Computed values

crystal & symmetry & case & functional & ΔQ (+1/0) [amu^½ Å] & peak atomic displacement for the +1/0 charge-state pair [Å] \\
\hline
monoclinic HfO$_{2}$ & P2$_{1}$/c & Hf self-interstitial, net spin 1 μB at charge +1 and 0 μB at charge 0, in a metastable form at charge 0 & DFT (r2SCAN) & 11.23 & 0.70 \\